r2SCAN predicts that PdAu<sub>3</sub>Zn<sub>8</sub> (#1) has a Pd 4d electron count per atom (filled states) of 9.6, an occupied Pd 4d band center relative to the Fermi level of -3.41 eV, an Au 5d electron count per atom (filled states) of 9.8, an occupied Au 5d band center relative to the Fermi level of -5.24 eV, a Zn 3d electron count per atom (filled states) of 10 and an occupied Zn 3d band center relative to the Fermi level of -7.69 eV.
r2SCAN predicts that Ho2Al3Si2 (C2/m) has an Im ε<sub>inter</sub> at ħω = 0.5 eV of 34, an Im ε<sub>inter</sub> at ħω = 0.75 eV of 33, an Im ε<sub>inter</sub> at ħω = 1 eV of 32, an Im ε<sub>inter</sub> at ħω = 1.25 eV of 30, an Im ε<sub>inter</sub> at ħω = 1.5 eV of 29 and an Im ε<sub>inter</sub> at ħω = 2 eV of 28.